Simulation summary

G0W0 from r2SCAN run on Ba2AgF7 (space group P-1) finished: computed direct–fundamental quasiparticle gap difference (G₀W₀, electron–hole interaction neglected) = 0.02 eV